First-principles data

compound & symmetry & system & theory & remark & vertical emission energy if radiative (hole capture at charge -3) [eV] \\
\hline
monoclinic HfO2 & P21/c & Rh on Hf's site, net spin 1 μB at charge -2 and 0 μB at charge -3, in a metastable form at charge -3 & HSE06 hybrid DFT & a lower electronic state was found; the host also self-traps holes; such energies were too low in their lab check & 2.71 \\